Relaxed structures from a DFT study of one impact of a neutral 25 eV Ne atom on a rearranged form of amorphous Si3N4 with NH2 and NH; incident along the normal, aimed at a point 0.1 Å from the highest Si atom, on a line that passes 0.60 Å from H 0.7 Å above the top and 0.66 Å from N at the top

They can include metastable forms, forms that only their symmetry keeps from distorting, and reference structures, such as a clean host or a free molecule. Many lattices were held, and may come from another functional. Learned potentials proposed many of the starting structures, and made any amorphous part.

A slab after an impact (56 H, 92 N and 62 Si atoms), relaxed in RPBE with the first 54 atoms held:
210
Lattice="-10.1355 10.8538 0 -11.3213 -10.8538 0 0 0 24.2" pbc="T T F"
H -9.133 -6.306 2
H -8.54 4.547 2
H -11.556 -6.593 2.169
H -15.703 2.331 2.18
H -4.975 2.331 2.18
H -10.963 4.261 2.169
H -18.052 -3.519 2.398
H -7.324 -3.519 2.398
H -15.069 -2.802 2.417
H -4.34 -2.802 2.417
H -17.973 2.948 2.589
H -7.245 2.948 2.589
H -15.792 -0.397 2.727
H -5.063 -0.397 2.727
H -16.229 4.859 2.786
H -5.5 4.859 2.786
Si -10.314 -6.276 2.898
Si -9.721 4.578 2.898
H -9.366 -2.286 3.009
H -8.773 8.568 3.009
H -11.715 -9.051 3.179
H -11.122 1.802 3.179
N -7.587 -3.935 3.282
N -6.995 6.919 3.282
N -13.239 -4.598 3.483
H -19.083 -0.472 3.474
H -8.355 -0.472 3.474
Si -16.265 1.868 3.478
Si -5.536 1.868 3.478
N -17.746 2.662 3.536
N -7.018 2.662 3.536
N -12.646 6.255 3.483
H -10.863 -1.938 3.608
N -15.983 0.144 3.553
N -5.254 0.144 3.553
H -12.725 0.884 3.606
H -1.996 0.884 3.606
H -10.27 8.916 3.608
N -10.362 -4.662 3.706
Si -14.621 -3.364 3.714
Si -3.893 -3.364 3.714
N -9.769 6.191 3.706
N -13.318 0.096 3.828
N -2.59 0.096 3.828
Si -6.53 -5.104 3.882
Si -9.091 -3.468 3.867
Si -5.938 5.75 3.882
Si -8.498 7.385 3.867
N -11.715 -2.3 4.019
N -11.122 8.554 4.019
N -10.128 -7.307 4.276
N -9.535 3.546 4.276
N -18.792 -0.411 4.433
N -8.064 -0.411 4.433
Si -11.82 -3.998 4.3
Si -11.227 6.854 4.302
Si -11.458 -8.458 4.549
N -15.875 -4.253 4.571
N -5.147 -4.253 4.56
Si -10.866 2.394 4.559
Si -14.779 0.457 4.696
Si -4.045 0.458 4.695
N -12.952 -7.542 4.837
Si -8.439 -7.421 4.806
N -14.258 -2.097 4.815
N -3.52 -2.096 4.811
Si -12.757 -1.185 4.845
Si -2.02 -1.178 4.849
N -15.117 2.167 4.813
N -4.368 2.167 4.831
N -12.371 3.301 4.825
Si -7.845 3.433 4.809
Si -13.336 -5.818 4.872
Si -12.74 5.028 4.859
N -7.461 -5.979 5.119
N -6.868 4.875 5.125
N -10.872 -9.771 5.637
N -8.962 -3.024 5.594
Si -19.272 0.782 5.645
N -8.367 7.81 5.595
Si -18.584 -1.614 5.663
Si -7.841 -1.61 5.659
Si -8.542 0.774 5.673
N -10.284 1.096 5.693
Si -13.92 3.013 5.725
N -12.249 -4.827 5.794
Si -3.153 3.003 5.762
N -11.651 6.004 5.788
N -14.122 4.732 5.931
N -14.711 -6.125 5.955
N -6.299 -2.214 6.021
N -17.037 -2.193 6.064
Si -15.361 -1.837 6.132
Si -4.628 -1.842 6.123
N -18.441 2.26 6.055
N -7.712 2.26 6.057
Si -15.545 -4.622 6.29
Si -14.944 6.233 6.274
N -15.06 -0.124 6.358
N -4.321 -0.129 6.355
N -12.456 -0.51 6.489
N -1.709 -0.48 6.486
Si -7.35 -5.787 6.859
N -8.032 -0.351 6.884
N -18.803 -0.344 6.867
Si -6.762 5.057 6.871
Si -10.967 0.147 7.094
Si -0.189 0.142 7.068
Si -9.344 -3.806 7.187
N -14.873 -3.17 7.181
N -4.138 -3.182 7.157
N -2.625 2.12 7.21
N -13.468 2.15 7.181
Si -8.766 6.996 7.182
N -16.957 -4.594 7.332
N -6.214 -4.603 7.319
N -8.972 -5.536 7.397
Si -13.711 0.377 7.364
Si -2.975 0.363 7.361
N -8.396 5.256 7.406
Si -12.078 -5.125 7.486
Si -11.501 5.701 7.483
Si -6.584 -2.932 7.648
H -16.191 0.994 7.628
H -5.405 1.019 7.569
N -16.771 3.711 7.608
N -6.023 3.706 7.601
Si -17.338 -2.921 7.68
Si -17.874 2.438 7.712
Si -7.114 2.419 7.701
N -11.532 -6.764 7.855
N -10.94 -3.866 7.889
N -10.985 4.058 7.87
N -10.356 6.932 7.882
N -9.797 9.578 7.901
N -10.361 -1.186 7.996
N -8.237 -2.891 8.234
N -7.673 7.922 8.237
Si -12.581 -8.157 8.266
Si -7.039 -0.249 8.343
N -6.11 1.17 8.32
Si -12.164 2.772 8.256
N -11.528 -9.557 8.416
Si -17.89 -0.217 8.364
N -16.912 1.17 8.358
N -11.301 1.287 8.409
H -16.219 3.931 8.439
H -5.468 3.915 8.433
Si -9.898 -6.596 8.509
N -13.463 -4.973 8.546
Si -9.336 4.169 8.524
N -12.885 5.883 8.537
N -9.116 -8.151 8.744
Si -14.133 -3.422 8.747
N -6.067 -1.635 8.679
Si -13.551 7.435 8.736
Si -10.709 8.378 8.743
Si -11.261 -2.435 8.8
N -16.917 -1.604 8.761
H -15.947 -1.279 8.792
H -5.09 -1.349 8.751
N -8.495 2.627 8.75
N -12.311 8.599 9.016
N -12.876 -2.266 9.091
Si -19.88 -1.606 9.075
Si -9.078 -1.557 9.119
N -14.167 0.044 9.06
N -3.38 0.06 9.062
H -13.621 -5.786 9.166
H -13.073 5.077 9.163
H -14.848 0.749 9.375
H -4.044 0.777 9.387
Si -10.066 -9.479 9.457
N -19.169 -0.081 9.543
N -8.18 -0.168 9.64
N -10.696 1.236 9.719
N -12.961 3.28 9.737
N -13.376 -7.666 9.753
Si -8.975 1.387 9.93
H -13.737 2.686 10.035
Si -13.881 -1.333 10.114
Si -3.111 -1.323 10.119
H -2.767 2.537 10.096
N -10.063 -6.035 10.17
N -14.915 -2.785 10.195
N -4.146 -2.78 10.216
N -10.218 -2.271 10.217
N -9.479 4.736 10.181
N -9.684 8.547 10.179
H -10.545 -5.143 10.305
H -10.057 5.568 10.329
H -15.914 -2.79 10.403
H -11.228 0.646 10.366
H -12.739 -7.456 10.53
H -5.138 -2.785 10.461
H -12.312 3.386 10.526
H -8.576 4.881 10.647
H -9.179 -6.01 10.692
H -9.442 7.767 10.792
H -9.981 -3.023 10.866
N -10.544 -9.149 11.101
H -10.527 -8.152 11.347
H -13.504 -0.842 11.472
N -8.597 1.778 11.558
N -2.749 -0.723 11.682
H -2.055 0.025 11.768
H -20.123 1.184 11.787
H -8.943 2.624 12.008
H -8.269 1.07 12.212
H -2.662 -1.393 12.449
